DFT results

Formula & Method & Remark & ΔE_diss(0 K) [eV] \\
\hline
CO⁺ formation by elimination of neutral Pt(CO)2(PH3) from gas-phase Pt(CO)3(PH3)⁺ & ωB97M-V//ωB97X-D3(BJ) & not checked against measurements & 7.20 \\